Calculated properties

Compound & Space group & System & Theory & Cell volume per atom [Å³ per atom] \\
\hline
CuKN2Nb & #115 & +1.6% (100) biaxial strain & DFT (LDA) & 16.4 \\